First-principles data

DFT-r2SCAN predicts that Li3Np2TiS6 (C2/m) has a net spin moment of 0.00 μ_B/atom.
DFT-r2SCAN predicts that tetragonal YScSn intermetallic (No. 139) has a net spin moment of 0.30 μ_B/atom.
DFT-r2SCAN predicts that cubic ZrFe4Zn intermetallic (No. 216) has a net spin moment of 1.39 μ_B/atom.
DFT-r2SCAN predicts that cubic U3Ir3Sb4 (uranium iridium antimonide) (No. 220) has a net spin moment of 0.24 μ_B/atom.
r2SCAN+U predicts that monoclinic SrFe2(SeO3)4 (No. 10) has a net spin moment of 0.00 μ_B/atom.
r2SCAN+U predicts that monoclinic Ra2YCo3O7 (radium yttrium cobalt oxide) (No. 10) has a net spin moment of 0.19 μ_B/atom.
DFT-r2SCAN gives orthorhombic YbNi5Si3 (ytterbium nickel silicide) (No. 62) a net spin moment of 0.00 μ_B/atom.
r2SCAN+rVV10 gives monoclinic VS3 (vanadium sulfide) (No. 11) a net spin moment of 0.03 μ_B/atom.
DFT-r2SCAN gives NiGaAm3S7 (P63) a net spin moment of 1.50 μ_B/atom.
r2SCAN+U+rVV10 predicts that Tl3Cu2NiBr9 (P-3m1) has a net spin moment of 0.00 μ_B/atom.
DFT-r2SCAN gives cubic CrFeSb (chromium iron antimonide) (No. 216) a net spin moment of 0.36 μ_B/atom.
DFT-r2SCAN gives tetragonal La2MnPd9 intermetallic (No. 123) a net spin moment of 0.00 μ_B/atom.
r2SCAN+U+rVV10 predicts that triclinic CsTiSn2Cl8 (cesium titanium tin chloride) (No. 2) has a net spin moment of 0.08 μ_B/atom.
r2SCAN+rVV10 predicts that tetragonal K2TcBr5Cl (No. 107) has a net spin moment of 0.00 μ_B/atom.
DFT-r2SCAN predicts that Ba6RhPd2 (Pnnm) has a net spin moment of 0.04 μ_B/atom.
DFT-r2SCAN gives Mn6NiGaN2 (Fm-3m) a net spin moment of 2.11 μ_B/atom.